| Compound | Space group | Case | Functional | Remark | Result |
|---|---|---|---|---|---|
| α-cristobalite SiO₂(101) with single silanols (one OH per surface Si) at 4.9 per nm² | - | reaction O-Y(C5H5)2* + O3 → O-Y(C5H5)(C5H5O3)* (oxidant's insertion; following O-H* + YCp3 → O-Y(C5H5)2* + CpH; the grafted Y is bonded to one O and one OH of the surface), slab model with a 1.63 nm² lateral cell | r2SCAN+rVV10 | - | Bader charge of the reacting Y atom at the transition state 2.07 e |
| zincblende ZnS | #216 | Re-for-Zn substitution (Re_Zn), at chemical potentials of 0 eV (Re) and 0 eV (Zn) with respect to the elemental reference phases | r2SCAN with HSE06 band edges | not checked against measurements | formation energy with Fermi level at valence band top (charge +2) 1.69 eV; formation energy with Fermi level at valence band top (charge +1) 2.48 eV; formation energy with Fermi level at valence band top (charge 0) 4.80 eV; formation energy with Fermi level at valence band top (charge -1) 8.04 eV; formation energy with Fermi level in mid gap 4.17 eV |
| the gas-phase ligand exchange Ru(EtCp)(dmpd) + AlCl3 → Ru(dmpd)Cl + Al(EtCp)Cl2 | - | dmpd: 2,4-dimethylpentadienyl | transition-state theory with Eckart tunneling on ωB97M-V//ωB97X-D3(BJ) | not checked against measurements; in ωB97M-V at 300 °C it's limited by the products' separation, so only an upper bound; a lower saddle may exist; the pair may be trapped as a complex | log10 of the reaction probability per collision (100 °C, high-pressure limit) -26.5; log10 of the reaction probability per collision (200 °C, high-pressure limit) -20.5; log10 of the reaction probability per collision (300 °C, high-pressure limit) -16.7; log10 of the reaction probability per collision (400 °C, high-pressure limit) -14.0 |
| Ti_i in amorphous Cu₅₀Zr₅₀ | - | initial guess: largest voids, structure relaxed, mean across sites | PBEsol on r2SCAN geometries | not checked against measurements; a learned potential made the glass | solution energy (against bulk Ti) 0.55 eV; solution energy at the easiest hop's saddle (against bulk Ti) 1.26 eV |
| zinc-blende GaAs | F-43m | B on Ga's site next to a vacancy of Ga, charge -1, spin 1, about Cs symmetry, nucleus: As with 1 B at 2.16 Å and 3 Ga at 2.49 Å, 3.56 Å from the atom with the most spin | HSE06 | - | quadrupole coupling eQVzz/h of ⁷⁵As 28.7 MHz; field-gradient asymmetry η 0.37; net spin on the atom (in its Voronoi cell) 0.028 electrons; net s spin on the atom (in its PAW sphere) 0.002 electrons; net p spin on the atom (in its PAW sphere) 0.016 electrons |
| aluminum diffusion along the (10-11)[1-210] symmetric tilt grain boundary in hexagonal close-packed ruthenium | - | - | RPBE | the same calculation in r2SCAN missed its lab check | activation energy including any defect formation (along [1-210]) 3.59 eV; activation energy including any defect formation (along [10-1-2]) 4.17 eV; activation energy in the easiest direction minus the bulk's -0.84 eV; activation energy in the easiest direction minus the bulk's, plus the segregation energy -1.30 eV |
| layered hexagonal (held flat) BeO | - | stress-free | HSE06 on r2SCAN+rVV10 geometries | not checked against measurements | highest filled level relative to the wurtzite phase's (aligned at the anions) -0.22 eV; lowest empty level relative to the wurtzite phase's (aligned at the anions) -2.00 eV |
| cubic Y₂O₃ | - | Zr–Ca complex (Zr_Y–Ca_Y), charge -1, spin 1/2, on the Y site with 6 O at a mean 2.28 Å and the Y site with 6 O at a mean 2.28 Å, about C1 symmetry, nucleus: Zr with 6 O at 2.14 to 2.29 Å, part of the defect and with the most spin | HSE06 | hardly checked against measurements for such a metal; the isotropic part is numerically unsure by about 3 MHz; the isotropic part lacks core polarization | isotropic ⁹¹Zr hyperfine coupling a -17.4 MHz |
| elementary step MoOCl₄* → MoOCl₃* + Cl* on the Si termination of Mo₃Si(110) at 17.7 nm⁻² Mo precoverage | - | slab area 1.35 × 10⁻¹⁴ cm² per cell | r2SCAN+rVV10//rev-vdW-DF2 | the same calculation in rev-vdW-DF2 missed its lab check on clean surfaces' barriers; an adsorbed state may be short-lived; it may split as it lands | activation barrier from the adsorbed reactant 0.32 eV |
| SiH₂I₂* → SiH₂I* + I* on a RuSi(110) slab (CsCl type, Ru/Si-terminated) with a preadsorbed Cl coverage of 7.2 nm⁻² | - | slab area 0.97 × 10⁻¹⁴ cm² per cell | rev-vdW-DF2 | not checked against measurements; the layer rearranges into a higher form than its reference, and a lower one may exist; an adsorbed state may be short-lived; the surface itself rearranges | reaction energy (each species adsorbed separately) -0.55 eV |
| Ga vacancy near the interface of Si₃N₄ on the polar faces of Al₀.₂₅Ga₀.₇₅N | - | interface 1, metal-polar (0001) surface of Al₀.₂₅Ga₀.₇₅N adjoining Si₃N₄: site 5.8 Å within Al₀.₂₅Ga₀.₇₅N, bonded to 4 N | HSE06 | one site in one model; this method missed its lab check | vertical level above valence band of Al0.25Ga0.75N (charge -2 to -3) 3.16 eV; relaxation energy after the vertical transition (charge -2 to -3) 0.74 eV; vertical level above valence band of Al0.25Ga0.75N (charge -3 to -2) 1.83 eV; relaxation energy after the vertical transition (charge -3 to -2) 0.59 eV; mass-weighted displacement ΔQ between the charge states (-2/-3) 1.9 amu^½ Å |
| TiAlN₂ | #141 | interstitial Br diffusion, ground state Br on a N site with the N kicked out, highest saddle point for in-plane migration in (001), Br coordinated by 2 Al, 4 N and 3 Ti, host N displaced from lattice sites | r2SCAN | rough, from a coarse k-mesh | relaxation volume 32.7 Å³ |